When Ru2AlSi [Fm-3m] is calculated with rev-vdW-DF2, the density of states within about 0.2 eV of the Fermi level is 0.446 states/eV per atom and the mean Fermi velocity is 5.986 10⁵ m/s.